Simulation summary

At the r2SCAN+rVV10 level, trigonal ordered TaW0.5Mo0.5Se4 (P3m1) shows a heat of formation of -0.79 eV atom⁻¹.
At the optB88-vdW level, monoclinic Al2CuTa3 (Pm) (remark: doubtful: it includes the strain energy of another functional's geometry) shows a heat of formation of -0.02 eV atom⁻¹.
At the BEEF-vdW level, Ti3HfAl8 (P3m1) shows a heat of formation of -0.37 eV atom⁻¹.
At the PBEsol+D3 level, monoclinic ordered AlPSe0.5S2.5 (Cm) (remark: doubtful: it includes the strain energy of another functional's geometry) shows a heat of formation of -0.59 eV atom⁻¹.
At the r2SCAN level, triclinic BaGa4O10Pb3 (P1) shows a heat of formation of -1.85 eV atom⁻¹.
At the PBEsol level, rhombohedral ordered Mg0.8Cd0.2Se (R3m) shows a heat of formation of -1.08 eV atom⁻¹.
According to SevenNet-0 (machine-learned potential), RuNiCu (I4mm) has a heat of formation of 0.13 eV atom⁻¹.
According to LAK, monoclinic O2Ra (C2/m) (remark: doubtful: it includes the strain energy of another functional's geometry) has a heat of formation of -2.04 eV atom⁻¹.
According to BEEF-vdW, monoclinic Ag2MgSSe3Sn (Cm) has a heat of formation of -0.52 eV atom⁻¹.
According to HSE06, tetragonal AgGa2PSe2 (I-4m2) (remark: doubtful: it includes the strain energy of another functional's geometry) has a heat of formation of -0.53 eV atom⁻¹.
According to OFR2, tetragonal NbRu3TaZr (P4mm) (remark: doubtful: it includes the strain energy of another functional's geometry) has a heat of formation of -0.37 eV atom⁻¹.
At the rev-vdW-DF2 level, cubic ordered ScRhTe0.25S0.75 (P-43m) (remark: doubtful: it includes the strain energy of another functional's geometry) shows a heat of formation of -1.03 eV atom⁻¹.
According to PET-MAD-S 1.6 (machine-learned potential), rhombohedral In7P5Sb2 (R3m) has a heat of formation of -0.29 eV atom⁻¹.
At the BLYP level, tetragonal AgCaNaS4Sn (I-4) shows a heat of formation of -1.01 eV atom⁻¹.
At the r2SCAN+rVV10 level, Rh3P3ICl5 (P31m) (remark: doubtful: it includes the strain energy of another functional's geometry) shows a heat of formation of -0.89 eV atom⁻¹.
At the HSE06 level, monoclinic AgAlS3Zn (Cm) shows a heat of formation of -0.90 eV atom⁻¹.
According to SCAN, trigonal AgTe2Y (P-3m1) has a heat of formation of -1.02 eV atom⁻¹.
According to PBEsol, ScTiPt4Al2 (P4/mmm) has a heat of formation of -1.04 eV atom⁻¹.
According to rMS-RPBEl, trigonal Pb5S5SnTe (P3m1) (remark: doubtful: it includes the strain energy of another functional's geometry) has a heat of formation of -0.33 eV atom⁻¹.
According to r2SCAN, CGaMo2 MAX phase has a heat of formation of -0.16 eV atom⁻¹.
At the r2SCAN level, tetragonal AgGe3Sr (I4mm) shows a heat of formation of -0.28 eV atom⁻¹.
At the PBEsol level, orthorhombic AgAuBaGa2 (Imm2) shows a heat of formation of -0.46 eV atom⁻¹.
At the PBEsol+D3 level, monoclinic ordered Zn0.6Cd0.4S0.4Te0.6 (Cm) shows a heat of formation of -0.42 eV atom⁻¹.
At the PET-OMat-S (machine-learned potential) level, monoclinic Li2Se2SnTe2Zn (C2) shows a heat of formation of -0.69 eV atom⁻¹.
At the r2SCAN level, rhombohedral KO2Rh (R-3m) shows a heat of formation of -1.31 eV atom⁻¹.
According to r2SCAN, orthorhombic Ag3Bi (Pmmn) has a heat of formation of 0.08 eV atom⁻¹.
According to BLYP, BaMgCd (P-6m2) (remark: doubtful: it relaxed to a cell whose proportions differ from the given one's by over 8%) has a heat of formation of -0.34 eV atom⁻¹.
According to PET-MAD-S 1.6 (machine-learned potential), monoclinic As3In6PSb2 (C2) has a heat of formation of -0.31 eV atom⁻¹.
At the LDA level, trigonal Cu2MgSi2Y (P-3m1) shows a heat of formation of -0.51 eV atom⁻¹.
According to r2SCAN, orthorhombic Cu2Se3Si (Imm2) has a heat of formation of -0.35 eV atom⁻¹.
According to AM05, tetragonal AgAuZr (I4mm) has a heat of formation of -0.38 eV atom⁻¹.
According to r2SCAN+rVV10, NaTlS (P4/nmm) has a heat of formation of -0.83 eV atom⁻¹.